{"formula": "InGa3AsSb3", "sg": "R3m", "case": "neutral Ga-on-In antisite, 32-atom cell", "xc": "PBEsol", "density of states N(E) averaged over approximately EF ± 0.4 eV [states/eV per atom]": 0.070}
{"formula": "YPd5Si", "sg": "P4/mmm", "case": "Au substituting for Pd (12-fold site), 1 in 20", "xc": "AM05", "density of states N(E) averaged over approximately EF ± 0.4 eV [states/eV per atom]": 0.188}
{"formula": "Pt5PdZn2", "sg": "Pbam", "xc": "r2SCAN+SOC", "density of states N(E) averaged over approximately EF ± 0.4 eV [states/eV per atom]": 0.765}
{"formula": "FeIrO4", "sg": "I41md, No. 109", "case": "cobalt incorporated on the iron sublattice, 1 in 4", "xc": "vdW-DF-cx", "density of states N(E) averaged over approximately EF ± 0.4 eV [states/eV per atom]": 0.539, "spin polarization around the Fermi energy [%]": -2.28, "M_tot per cell [Bohr magnetons]": 1.225, "largest atomic spin magnetic moment [Bohr magnetons]": 1.079}
{"formula": "Y2NiGe3", "sg": "P6/mmm, No. 191", "case": "neutral germanium vacancy defect, 24-atom cell", "xc": "HSE06", "density of states N(E) averaged over approximately EF ± 0.4 eV [states/eV per atom]": 0.345}
{"formula": "CuIn6Bi", "sg": "P4/mmm, No. 123", "xc": "r2SCAN+SOC", "density of states N(E) averaged over approximately EF ± 0.4 eV [states/eV per atom]": 0.417}
{"formula": "NbIr7", "sg": "Fm-3m, No. 225", "case": "ruthenium incorporated on the iridium sublattice (next to 12 Ir), 1 in 28", "xc": "HSE06", "density of states N(E) averaged over approximately EF ± 0.4 eV [states/eV per atom]": 0.545}
{"formula": "Mg5LaAg4", "sg": "P4/mmm, No. 123", "case": "neutral silver vacancy defect (site 1 of 2), 40-atom cell", "xc": "r2SCAN+D3(BJ)-ATM", "density of states N(E) averaged over approximately EF ± 0.4 eV [states/eV per atom]": 0.430}
{"formula": "Ti3Ta2NbRu6", "sg": "P-3m1, No. 164", "xc": "HISS", "density of states N(E) averaged over approximately EF ± 0.4 eV [states/eV per atom]": 0.529}
{"formula": "NbSe2", "sg": "P63/mmc, No. 194", "xc": "vdW-DF3-opt2", "density of states N(E) averaged over approximately EF ± 0.4 eV [states/eV per atom]": 0.620}
{"formula": "Fe5Al8", "sg": "I-43m", "case": "Pd substituting for Al (12-fold site), 1 in 16", "xc": "HSE06", "density of states N(E) averaged over approximately EF ± 0.4 eV [states/eV per atom]": 0.231, "spin polarization around the Fermi energy [%]": -19.27, "largest atomic spin magnetic moment [Bohr magnetons]": 2.686}
{"formula": "Nb12Pd3In", "sg": "Pmmm, No. 47", "case": "neutral niobium vacancy defect (site 1 of 5), 32-atom cell", "xc": "r2SCAN+SOC", "density of states N(E) averaged over approximately EF ± 0.4 eV [states/eV per atom]": 0.985}